According to GGA-PBEsol, Pd2Cd5In in P3m1 has an atomic volume of 19.4 Å3/atom.

According to TASK, β-Sr2SiO4 in P21/c has a calculated largest spacing between adjacent energy levels near the Fermi level of 7.205 eV and a calculated E_LUMO − E_HOMO of 7.205 eV.

At the PBE0@PBE level, bismuth selenide iodide (BiSeI) in Pnma shows a calculated largest spacing between adjacent energy levels near the Fermi level of 2.868 eV and a calculated E_LUMO − E_HOMO of 2.868 eV. When it is measured, the optical gap is 1.28 eV (optical absorption).

At the GGA-PBEsol level, the Ca2RhAl3 (10-10) surface in P63/mmc (14.4 Å thick layer) shows a WF of 2.98 eV.

According to SevenNet-l3i5 (machine-learned potential), Zr2Ni2Ag in P4/mbm has a compression modulus of 137 GPa.

At the r²SCAN level, the Ag2GeSTe2 (010) surface in Cmc21 (7.3 Å thick layer) shows a surface energy σ of 0.14 J/m2.

At the r²SCAN level, Ag7Cu2 in P-1 shows a mean density of states in a window of roughly ±0.2 eV centred on E_F of 0.240 states/eV per atom.

At the GGA-PBEsol level, In_{Si} (next to 1 Ge, 4 Mo, 4 Si and 1 W) in WMoGeSi3 in P4mm (doped with 8.33% indium and biaxially strained by +0.75% in the (001) plane) shows a mean density of states in a window of roughly ±0.4 eV centred on E_F of 0.229 states/eV per atom.

At the r2SCAN+rVV10 level, the (10-11) surface of Co2AgSn4 in R-3m (7.1 Å film) shows a WF of 4.47 eV.

According to r²SCAN, Zn_{Bi} (3-fold site) in CaBi2TiO6 in R3 (1 of 6 replaced) has a total spin moment m_s of the cell of 1 Bohr magnetons and a maximum local spin moment of 0.207 Bohr magnetons.

At the GGA-PBEsol level, Ga_{Al} (q = 0) (site 2 of 3) in Ga3Al3PAs5 in P1 (24-atom cell, μ_i = μ_i(pure element)) shows a formation energy of 0.26 eV.

At the GGA-PBEsol level, Mg3WO6 in R-3 shows a formation energy of -2.58 eV/atom.

According to MS-PBEl, Au3Cu in Pmmm has a mean density of states in a window of roughly ±0.2 eV centred on E_F of 0.283 states/eV per atom and an average band velocity magnitude at E_F of 10.47 10⁵ m/s.

At the HSE level, Zr_{i} (q = 0) in K2ZrTaO6 in Fm-3m (40-atom cell, μ_i = μ_i(pure element)) (remark: doubtful: it includes the strain energy of another functional's geometry) shows a formation energy of -11.27 eV.

At the r²SCAN level, V_{Ti} (q = 0) (site 2 of 2) in Ti4TaNb3C8 in C2/m (48-atom simulation cell) shows a mean density of states in a window of roughly ±0.4 eV centred on E_F of 0.262 states/eV per atom.

At the GGA-PBEsol level, As_{Ge} (next to 5 Ge, 2 Mo and 3 W) in WMo4Ge10 in Fmmm (1 of 30 replaced) shows a mean density of states in a window of roughly ±0.4 eV centred on E_F of 0.265 states/eV per atom.